Formula  Symmetry  Case  Functional  Remark  Result
wurtzite aluminum nitride  -  O_i, charge -1, spin 1/2, about Cs symmetry, nucleus: O with 3 Al at 1.73 to 1.96 Å, part of the defect, 2.03 Å from the atom with the most spin  PBEsol on HSE06 geometries  this charge is never the stable one  ¹⁷O Fermi contact term -78.4 MHz; oxygen-17 anisotropic hyperfine constant b, defined by A∥ = a + 2b -39.9 MHz; ¹⁷O quadrupolar coupling constant C_Q -2.87 MHz; net spin within the atom's Voronoi cell 0.244 electrons
rhodium-rich antiphase boundary in CsCl-type RhAl lying on (1 0 0) with a phase shift of 1/2[1 -1 1]  -  -  r2SCAN  not checked against measurements  antiphase boundary energy at the chemical potential of elemental Al 4.501 J/m^2
reaction of aqueous HF2⁻ with Si(SiH3)3-Br (a cluster model of Si after halogen etching) that breaks the Si-Br bond  -  1 M etchant, 3 more waters treated explicitly, associative channel  DLPNO-CCSD(T)/CBS//B3LYP-D4 plus ωB97M-V/SMD solvation  this method missed its lab check; the change with temperature is unreliable; rough, as its top isn't a saddle  common logarithm of the transition-state theory (TST) rate per bond per second in 1 molar etchant at 80 °C 6.4
SiH2F(ads) → SiH2(ads) + F(ads) on tetragonal MoSi2(110) (Mo/Si termination)  -  -  r2SCAN+rVV10//rev-vdW-DF2  the same calculation in rev-vdW-DF2 missed its lab check  activation energy from the adsorbed reactant 1.02 eV
Al2O3 on InGaZnO4 (both amorphous)  -  Si on Ga's site with added H (charge +2; 2.2 Å into the amorphous InGaZnO4 from the interface; nearest its centre are O at 1.1 Å, Zn at 1.9 Å and O at 1.9 Å) in a stack  PBEsol on HSE06 geometries  atoms' shifts narrowly missed their lab check; one small model of the interface; includes a wider rearrangement of the stack  initial-state Zn 2p BE with the defect minus that without it, for one atom 3.9 Å from the defect center 0.31 eV; initial-state Ga 2p BE with the defect minus that without it, for one atom 4.4 Å from the defect center 0.25 eV; initial-state Ga 2p BE with the defect minus that without it, for one atom 4.5 Å from the defect center 0.74 eV; initial-state Zn 2p BE with the defect minus that without it, for one atom 4.6 Å from the defect center 0.43 eV
the aqueous cleavage of the Si-O bond of Si(OSiH3)(OH)2-OSiH3 (a cluster model of SiO2) by HF  -  3 further explicit waters, etchant at 1 mol/L, associative path  ωB97M-V/C-PCM//B3LYP-D4  this method missed its lab check  effective activation Gibbs energy at 25 °C (maximum rise above the lowest preceding minimum, reactants included) 63.7 kJ mol⁻¹; common logarithm of the transition-state theory (TST) rate per bond per second in 1 molar etchant at 25 °C 1.6
the gas-phase ligand exchange MoO2Cl2 + AlH3 → MoH(O)2Cl + AlH2Cl  -  -  transition-state theory with Eckart tunneling on PW6B95-D3(BJ)//ωB97X-D3(BJ)  not checked against measurements; in ωB97M-V at 300 °C it's limited by collisions, so only an upper bound; overstated, as the saddle lies below the reactants  log10 rate constant (cm3 molecule-1 s-1, 100 °C, high-P limit) -9.4; log10 rate constant (cm3 molecule-1 s-1, 200 °C, high-P limit) -9.3; log10 rate constant (cm3 molecule-1 s-1, 300 °C, high-P limit) -9.3; log10 rate constant (cm3 molecule-1 s-1, 400 °C, high-P limit) -9.5
Hf(OtBu)4 adsorbed on Ru(0001), with a full layer of H in fcc hollows  -  associative (non-dissociative) adsorption at 0.63 nm⁻²  vdW-DF2  not checked against measurements  ΔE_ads (negative means binding) -0.86 eV
a-In–Ga–Zn–O with cation ratio In:Ga:Zn = 4:2:3  -  O atom (bonded to 1 In and 2 Zn; 3.52 Å from the defect) at an O vacancy holding one H (charge +1; as H on metal; the missing O was bonded to 3 In; nearest metals In at 2.0 Å, In at 2.2 Å, In at 2.2 Å, Ga at 3.0 Å and Zn at 3.1 Å)  LAK on r2SCAN geometries  such values missed their lab check; a learned potential made the glass  ¹⁷O quadrupolar coupling constant C_Q 3.85 MHz
near-interface Si dangling bond (back bonds: 2 Si, 1 O) in HfO2 on Si(001)  -  0.4 Å into the Si from interface 1, the upper (001) face of Si against HfO2, total charge +1, reaction: Si-H + H on an anion → bare Si + H2  HSE06  one path at one site in one model; a doubtful saddle; no saddle lies above both ends; more than one step, with one saddle converged; this method missed its lab check  ΔE_TS relative to a lone neutral dangling bond, H2 gas and a hole at E_v of Si -0.19 eV
a-Al2O3 slab with 7.2 surface OH per nm²  -  reaction O-H* + MoCl5 → O-MoCl4* + HCl at a full inhibitor layer of isopropanol (bound by iPrOH + OH* → C3H7O* + H2O; 3.6 per nm²), less one molecule per cell,, in-plane cell area 1.11 nm²  r2SCAN+rVV10  one patch of a glass that a learned potential made; the slab has a lower form  QTAIM charge of the reacting O atom at the transition state -1.26 e; QTAIM charge of the reacting H atom at the transition state 0.49 e; QTAIM charge of the reacting Mo atom at the transition state 2.19 e; QTAIM charge of the reacting Cl atom at the transition state -0.49 e
unsupported (-101) nanosheet comprising 8 cationic layers of m-Hf0.5Zr0.5O2 (P21/c)  -  alternating Hf/Zr layers, coverage of 1 HF per 35 Å² surface cell on each side  r2SCAN+rVV10  not checked against measurements; sensitive to the arrangement of H; the k-mesh can miss a band edge  VBM depth below the mean vacuum level of the two faces 7.63 eV; EA (average of both surfaces) 3.23 eV; calculated bandgap (counting any surface states) 4.41 eV
the asymmetric 24.7° tilt grain boundary about [110], (-6 6 5)/(-7 7 1) in CsCl-type RuAl  -  -  RPBE  not checked against measurements  grain-boundary energy γ_GB 1.51 J/m^2
adsorbate-free W (110) facet  -  C atom (bonded to 3 H and S) of intact adsorbed MeSH, θ = 0.88 nm⁻²  PBEsol ΔSCF on r2SCAN+rVV10 geometries  its lab check passed, but had no case like this; at best metastable, as a reacted form is lower  C 1s binding energy (referenced to the Fermi level, calibrated to one measured line) 284.98 eV
pristine m-HfO2(-111)  -  ordered monolayer of the alcohol C10H5F17O (R-OH → RO* + H*, R = 1H,1H,2H,2H-perfluorodecyl, H* on a surface anion), 3.44 molecules/nm², 3 per cell  BEEF-vdW on rev-vdW-DF2 geometries  not checked against measurements; protons moved, so the layer isn't quite the equation's product  monolayer formation energy per molecule from the uncoated substrate and the vapor (negative values favorable) -1.91 eV
InGaZnO4 in a low-density amorphous state at 5.53 g/cm³  -  O atom (bonded to 2 In and 2 Ga; 3.94 Å from the defect) at an O vacancy holding one H (charge -1; as H on metal; the missing O was bonded to 1 In and 2 Zn; nearest metals Zn at 1.2 Å, In at 1.9 Å, Zn at 2.1 Å, Ga at 3.1 Å and Zn at 3.7 Å)  LAK on r2SCAN geometries  such values missed their lab check; a learned potential made the glass; metals trap two of the electrons, and in HSE06 such forms are almost never as stable as charge +1; includes a lasting rearrangement of the glass  ¹⁷O quadrupolar coupling constant C_Q -2.31 MHz
Au on Ti's site in amorphous TiN  -  mean over sites  r2SCAN  not checked against measurements; a learned potential made the glass; some hops differ from the host atom's; some hops don't start from their lowest state; sites were chosen for an easy hop of the host's atom  E_bind to an adjacent Ti vacancy (> 0 for attraction) -0.24 eV
SiBr2⁻ + I dissociation channel of electron attachment to an isolated SiBr2I molecule  -  -  PBE0-D3(BJ)//ωB97X-D3(BJ)  not checked against measurements  thermochemical onset at 0 K 0.12 eV
reaction acac* → CH3C(CH)O* + CH3CO* on Ni/Si-terminated NiSi(111)  -  acac: acetylacetonate  harmonic transition-state theory on rev-vdW-DF2  this method missed its lab check on barriers; the barrier may be too low, as DFT didn't follow the whole path  log10 of the forward rate coefficient in s⁻¹ at 200 °C 5.6; log10 of the forward rate coefficient in s⁻¹ at 300 °C 6.9; log10 of the forward rate coefficient in s⁻¹ at 400 °C 7.9; 300 °C reverse rate constant per site at unit coverages, log10(k/s⁻¹) 1.8
c-silicon  -  Rh_i, charge 0, spin 1/2, about C2v symmetry, nucleus: Si with 4 Si at 2.32 to 2.40 Å and 1 Rh at 2.41 Å, 2.41 Å from the atom with the most spin, mean of 2 alike  r2SCAN on HSE06 geometries  sensitive to the k-mesh; the isotropic part lacks core polarization  isotropic HFCC of ²⁹Si -18.1 MHz; silicon-29 dipolar hyperfine coupling constant (A∥ − A_iso)/2 -9.37 MHz
YNiAl4  Cmcm, no. 63  r2SCAN-relaxed structure, a < c < b  HSE06 + Boltzmann transport with a constant mean free path  the same calculation in r2SCAN missed its lab check; so anisotropic that a polycrystal's value can lie far from the mean  ordinary Hall coefficient R_0 at 295 K in a weak field parallel to a (negative for electron-like carriers) 2.11 ×10⁻¹⁰ m³/C; ordinary Hall coefficient R_0 at 295 K in a weak field parallel to b (negative for electron-like carriers) 1.36 ×10⁻¹⁰ m³/C; initial slope dρ_H/dB of the ordinary Hall resistivity at 295 K for B ∥ c (negative if electron-like) 2.21 ×10⁻¹⁰ m³/C; direction-averaged ordinary low-field Hall coefficient R_H at 295 K (negative for electrons) 1.89 ×10⁻¹⁰ m³/C
an isolated pair of neutral Al and I atoms  -  lowest electronic state found, relative to the separate atoms  scalar-relativistic LDA  not checked against measurements  two-body interaction energy at 0.6 Å separation 764.5 eV; two-body interaction energy at 0.7 Å separation 469.6 eV; two-body interaction energy at 0.8 Å separation 288.8 eV; two-body interaction energy at 0.9 Å separation 182.3 eV; two-body interaction energy at 1 Å separation 119.4 eV; two-body interaction energy at 1.1 Å separation 80.64 eV
the gas-phase dissociation MoO(OMe) → Mo(OMe) + O  -  -  r2SCAN-D4//ωB97X-D3(BJ)  not checked against measurements  D_0 6.78 eV
SiHCl adsorbed on Si-terminated TaSi2(10-12)  -  -  rev-vdW-DF2  this method missed its lab check  formation energy relative to SiH4(g), HCl(g) and H2(g) -1.67 eV